Computed values

CrPdCs2S4 in Fddd / r2SCAN+rVV10 / electron mass (along c): 4.5 m_e / electron mass (along a): 5.5 m_e / electron mass (along b): 6.5 m_e